Computed values

formula; system; functional; remark; result
gaseous ReO(NH2)⁻; doublet, anion of: amidooxorhenium; PBE0-D3(BJ)//ωB97X-D3(BJ); a ground state's spin is unsure; electronic energy of the quartet relative to the doublet 0.17 eV
the aqueous equilibrium [Ag(NH3)(H2O)3]⁺ ⇌ [Ag(NH3)(OH)] + 2 H2O + H⁺; -; ωB97M-V/SMD//B3LYP-D4 with no outer waters and a literature proton hydration energy; "this method missed its lab check; the method's mean absolute error on like measurements is 4.1 log units"; "pKa at 25 °C 7.9; standard Gibbs energy of reaction at 25 °C 45.0 kJ/mol"
rutile-type TiO₂; (111) film at -3% biaxial strain, space group Cm, the ideal rutile cell's axes a ≤ b; PBEsol; "not checked against measurements; functionals disagree on how polar it is; undoped rutile TiO2 comes out much too soft"; "mean polar displacement of Ti along a 0.041 Å; mean polar displacement of Ti along b 0.041 Å; mean polar displacement of Ti along c 0.035 Å"
the gas-phase reaction Hf(CH3)2Cp2 + Si(OH)(NH2)3 → Hf(OSi(NH2)3)(CH3)2Cp + CpH; "second reactant: a molecular model of a silanol on nitride; surface modeled: silicon nitride"; transition-state theory with Eckart tunneling on ωB97M-V//ωB97X-D3(BJ); "not checked against measurements; part of the path wasn't followed, so the barrier may be higher"; "log10 of the rate constant in cm³ molecule⁻¹ s⁻¹ (100 °C, high-pressure limit) -24.9; log10 of the rate constant in cm³ molecule⁻¹ s⁻¹ (200 °C, high-pressure limit) -23.2; log10 of the rate constant in cm³ molecule⁻¹ s⁻¹ (300 °C, high-pressure limit) -22.1; log10 of the rate constant in cm³ molecule⁻¹ s⁻¹ (400 °C, high-pressure limit) -21.3"
AP-stacked bilayer HfSe₂ along the sliding path from AbC AcB to AbC BaC; biaxial strain ε = +2%, site order: bottom to top, uppercase = anion; rev-vdW-DF2; not checked against measurements; "lattice constant (fixed at the lone layer's with this strain) 3.809 Å; change in the electrostatic potential step (vacuum above minus below) -128.6 mV; switchable 2D polarization (half the magnitude of the change in the vertical dipole per area) 0.569 pC/m; 2D elastic constant C11 of one layer 64.0 N/m; 2D elastic constant C12 of one layer 9.2 N/m"
interstitial H near the interface of Al2O3 on Si(001); 0.2 Å into the Si from interface 2, the lower (001) face of Si against Al2O3, bonded to 1 O at charge +1, bonded to 1 Si at charge -1, Fermi level at the VBM of Si, against H2 molecules; HISS; "one site in one model; not checked against measurements"; "formation energy (charge +1) 0.14 eV; formation energy (charge 0) 1.19 eV; formation energy (charge -1) 1.83 eV"
antipolar orthorhombic (Pbca) Hf0.5Zr0.5O2 with Ce on 6.25% of the cation sites; stress-free, one quasi-random Hf15Zr15Ce2O64 cell; r2SCAN+rVV10; -; "mean Bader charge of Ce 2.41 e; mean Bader charge of Hf 2.73 e; mean Bader charge of Zr 2.69 e; mean Bader charge of O -1.35 e"
clean Cu(111); tetrakis(ethylmethylamido)hafnium adsorbed, 1.48 nm² surface unit cell; transition-state theory on rev-vdW-DF2//r2SCAN+rVV10; this method missed its lab check on desorption; "Arrhenius activation energy of molecular desorption (250 °C) 1.24 eV; log10 of the rate constant of molecular desorption in s⁻¹ (150 °C) 6.9; log10 of the rate constant of molecular desorption in s⁻¹ (250 °C) 9.7; log10 of the rate constant of molecular desorption in s⁻¹ (350 °C) 11.6; log10 of the rate constant of molecular desorption in s⁻¹ (450 °C) 13.0"
monoclinic HfO₂; Br incorporated on the O sublattice (BrO), O sublattice position coordinated by 3 Hf atoms, mean separation 2.08 Å, total spin magnetization 0 μB (charge state +1), 1 μB (charge state 0); r²SCAN; "from an extrapolated curve; such barriers missed their lab check, and real ones can be far lower"; "classical capture barrier from the configuration-coordinate curves (electron capture at charge +1) 0.07 eV; Marcus capture barrier (electron capture at charge +1) 0.09 eV"
GaP (gallium phosphide); H interstitial defect (Hᵢ), charge 0, spin 1/2, about C3v symmetry, nucleus: Ga with 4 P at 2.36 Å, 3.87 Å from the atom with the most spin, mean of 3 alike; DD-PBE0 on HSE06 geometries; this charge is never the stable one; net spin on the atom (in its Voronoi cell) 0.015 electrons
the gas-phase dissociative ionization e⁻ + InCl(NEt2) → InCl + NEt2⁺ (rearranged) + 2 e⁻; -; B2GP-PLYP-D3(BJ)//ωB97X-D3(BJ); not checked against measurements; thermochemical threshold energy at 0 K 5.64 eV
AlN (aluminum nitride); Ge-vacancy pair (GeAl–VAl), minimum-energy configuration at every charge state; HSE06; not checked against measurements; "relaxation volume (charge 0) 3.9 Å³; slope of the formation energy with tensile biaxial strain in the (001) plane (charge 0) -92 meV/%; slope of the formation energy with tensile strain under uniaxial stress along [100] (charge 0, minimum over orientations) -53 meV/%; slope of the formation energy with tensile strain under uniaxial stress along [100] (charge 0, maximum over orientations) -16 meV/%"